NbSSe in P3m1; r2SCAN+D3(BJ) (remark: without LO-TO splitting); highest Γ-point phonon frequency: 384 1/cm
CoPtCu in Imm2, no. 44; HSE; density of states N(E) averaged over approximately EF ± 0.2 eV: 0.263 states/eV per atom; electron spin polarization in an energy window around EF: -15.02 %; maximum local spin moment: 2.462 Bohr magnetons